Crystal; System; Functional; Remark; Imaginary wavenumber of F with the host held fixed, lowest of its three modes [cm⁻¹]; Second-highest of the three vibrational frequencies of F in the frozen host [cm⁻¹]; Frequency of the highest of three localized F vibrations with the host held fixed [cm⁻¹]
excess fluorine atom in a-Ta50Si20N30; in one cell, at the highest saddle of the easiest endless path, with nearby atoms Ta 2.02, Si 2.27, Ta 2.36, Ta 2.50 Å away; r2SCAN; a learned potential made the glass; 171; 250; 453